r2SCAN+rVV10 gives a zinc-blende GaBi(110) slab (space group F$\bar{4}$3m, no. 216) (film thickness 11.2 Å) (remark: doubtful: it includes the strain energy of another functional's geometry) a specific surface energy of 0.52 J m⁻².
GFN1-xTB (tight binding) gives ordered Hf$_{0.25}$Zr$_{0.75}$SeS (space group C2, no. 5) a volume of 25.0 Å3/atom.
HSEsol predicts that Sb on the Zn site (SbZn) (site 1 of 3) in ordered ZnSe$_{0.8}$Te$_{0.2}$ (space group I$\bar{4}$m2, no. 119) (x_Sb = 20%) has a M$_{tot}$ per cell of 1 μB and a maximum local spin moment of 0.240 μB.
PBEsol gives a neutral B interstitial defect ($\mathrm{B_{i}}$) in TiP-type ZrAs (periodic cell with 32 atoms) an electronic DOS in a window of about ±0.4 eV centered on the Fermi energy of 0.414 states/eV per atom.
r2SCAN+rVV10 predicts that the (11-20) surface of CaFCl (space group P63/mmc) (5.9 Å film) has a specific surface energy of 0.79 J m⁻².
PBE predicts that S on the N site (SN) (site 4 of 4) in alpha-Si$_3$N$_4$ (1 in every 16 substituted) (remark: doubtful: it includes the strain energy of another functional's geometry) has a substitution energy of 4.58 eV.
LDA gives Zn on the Co site (ZnCo) (4-fold site) in Co$_5$O$_8$ (space group F$\bar{4}$3m, no. 216) (1 in every 10 substituted) (remark: doubtful: it includes the strain energy of another functional's geometry) a substitution energy of -1.57 eV.
MEAM (force field) gives a CoNi(001) slab (space group Pmmn, no. 59) (film thickness 12.8 Å) a specific surface energy of 2.39 J m⁻².
PBE gives the (110) surface of WGeSi (space group I4mm) (11.5 Å film) (remark: doubtful: it includes the strain energy of another functional's geometry) a specific surface energy of 1.95 J m⁻².
r2SCAN gives an In$_2$GaPAs$_2$(11$\bar{2}$0) slab (space group P3m1, no. 156) (film thickness 6.3 Å) (remark: doubtful: it includes the strain energy of another functional's geometry) a specific surface energy of 0.68 J m⁻².
PBEsol gives a VCr$_3$B$_3$C(010) slab (space group Amm2, no. 38) (film thickness 5.9 Å) (remark: doubtful) an E$_{vac}$ − E$_F$ of 4.57 eV.
PBEsol gives a EuRh$_2$As$_2$(100) slab (space group I4/mmm, no. 139) (film thickness 4.0 Å) a specific surface energy of 1.21 J m⁻².